DFT results

1. ferroelectric orthorhombic HfO2, complex formed by magnesium incorporated on the hafnium sublattice and tantalum incorporated on the hafnium sublattice (MgHf–TaHf), charge -2, spin 1/2, about C1 symmetry, nucleus: Hf with 7 O at 2.04 to 2.23 Å, 3.45 Å from the atom with the most spin: PBEsol on HSE06 geometries (remark: hardly checked against measurements for such a metal; the electron may be partly the host's own; the isotropic part lacks core polarization) isotropic hyperfine coupling constant of ¹⁷⁷Hf 26.0 MHz, axial part (A∥ − A_iso)/2 of the ¹⁷⁷Hf hyperfine tensor -0.52 MHz